According to r²SCAN on HSE06 geometries, Au on Al's site in alpha-Al2O3 (space group R-3c) (charge -1, spin 1/2, about C1 symmetry, nucleus: O with 3 Al at 1.81 to 1.93 Å and 1 Au at 2.05 Å, 2.05 Å from the atom with the most spin) (remark: the sign means little, as η is near 1) has an oxygen-17 quadrupole coupling constant (QCC) of -2.69 MHz.
At the HSE06 level, a Zr-for-Hf substitution paired with a N-for-O substitution in monoclinic hafnium(IV) oxide (space group P2_1/c, no. 14) (charge 0, spin 1/2, on the O site with 3 Hf at a mean 2.08 Å, about C1 symmetry, nucleus: O with 3 Hf at 2.05 to 2.13 Å, 2.79 Å from the atom with the most spin) (remark: this charge is never the stable one; the sign means little, as η is near 1) shows an oxygen-17 quadrupole coupling constant (QCC) of -0.60 MHz and an asymmetry of the EFG tensor of 0.90.
At the DD-PBE0 on HSE06 geometries level, a Ta-for-Hf substitution paired with a Mg-for-Hf substitution in ordered Hf0.5Zr0.5O2 (space group Pc, no. 7) (polar orthorhombic phase, Hf and Zr in alternate (001) planes, charge -2, spin 1/2, about C1 symmetry, nucleus: O with 1 Ta at 2.01 Å and 2 Zr at 2.07 to 2.15 Å, 2.01 Å from the atom with the most spin) (remark: the sign means little, as η is near 1) shows an oxygen-17 quadrupole coupling constant (QCC) of 1.14 MHz.